DFT results

crystal; space group; method; cell volume per atom [Å³/atom]
rhombohedral Ag2SnSbSe4; #166; r2SCAN meta-GGA; 23.4